First-principles data

Ag3GaAl2 [Pmmn, No. 59]
functional: r2SCAN
3p orbital population per Al atom (occupied states): 2.3
barycentre of the filled part of the Al 3p band referenced to the Fermi energy: -4.24 eV